Computed values

According to rev-vdW-DF2, the reaction Si(CH3)3(N(C(CH3)(NCH(CH3)2))(CH(CH3)2))* → Si(CH3)2(N(C(CH3)(NCH(CH3)2))(CH(CH3)2))* + CH3* on Co(0001) (remark: this method missed its lab check) has an activation barrier from the adsorbed reactant of 1.24 eV and an energy of the transition state relative to the gas-phase reactant of 0.29 eV. At the r2SCAN+rVV10//rev-vdW-DF2 level, the reaction RhCl(PF3)2* → Rh(PF3)2* + Cl* on Rh(111) precovered with 10.2 O per nm² (1.57 nm² cell) (remark: the same calculation in rev-vdW-DF2 missed its lab check on clean surfaces' barriers; the barrier may be too high, as the path starts above the reactants' lowest state; the slab's lower magnetic state isn't used) shows an activation barrier from the adsorbed reactant of 0.80 eV, an energy of the transition state relative to the gas-phase reactant of -2.12 eV and an energy of the transition state less that on the clean surface, both relative to the gas of 1.54 eV. According to optB88-vdW//rev-vdW-DF2, the reaction SiH3Br* → SiH3* + Br* on Si-terminated HfSi(210) (axes b < c < a) (remark: the same calculation in rev-vdW-DF2 missed its lab check; it probably has a faster way to split) has an activation barrier from the adsorbed reactant of 0.40 eV and an energy of the transition state relative to the gas-phase reactant of -1.27 eV. According to RPBE//rev-vdW-DF2, dissociation of adsorbed NiCl into adsorbed Ni and Cl on Si-terminated NiSi2(111) precovered with 15.6 Ni per nm² (slab area 1.15 × 10⁻¹⁴ cm² per cell) (remark: the saddle has no imaginary mode on a rigid slab) has an activation barrier from the adsorbed reactant of 0.77 eV and a reverse activation barrier from the separately adsorbed products of 0.09 eV. At the optB88-vdW//rev-vdW-DF2 level, bond scission in WOCl4* giving WCl4* + O* on Si-terminated tetragonal WSi2(112) after adsorption of an additional 14.5 Si atoms nm⁻² (slab area 1.24 × 10⁻¹⁴ cm² per cell) (remark: the same calculation in rev-vdW-DF2 missed its lab check on clean surfaces' barriers; the surface itself rearranges; the layer rearranges into a lower form than its reference; the barrier may be too high, as the path starts above the reactants' lowest state; the saddle has no imaginary mode on a rigid slab; the search may have missed a lower arrangement of the layer; further bonds break past the saddle) shows an activation barrier from the adsorbed reactant of 0.59 eV. At the RPBE//rev-vdW-DF2 level, cyclo[CCHCH2CH2CHCHCHCH]* dissociating to cyclo[CCHCH2CHCHCHCHCH]* + H* on the θ-phase CuAl2(101) surface with Al/Cu termination (remark: the barrier may be too low, as DFT didn't follow the whole path) shows an activation barrier from the adsorbed reactant of 1.42 eV. At the r2SCAN+rVV10//rev-vdW-DF2 level, CH3CH2OH* → CH3CH2O* + H* on Ir(111) precovered with 2.9 CH2CHCH2/nm² (slab area 1.03 × 10⁻¹⁴ cm² per cell) (remark: the same calculation in rev-vdW-DF2 missed its lab check on clean surfaces' barriers) shows an activation barrier from the adsorbed reactant of 0.61 eV. According to rev-vdW-DF2, the reaction NiCp2* → Ni(Cp)* + (Cp)* on Al-terminated Ni2Al3(10-11) (remark: this method missed its lab check; DFT didn't follow the whole path; the saddle is mainly another motion than the bond's breaking) has an activation barrier from the adsorbed reactant of 1.10 eV and an energy of the transition state relative to the gas-phase reactant of -0.81 eV.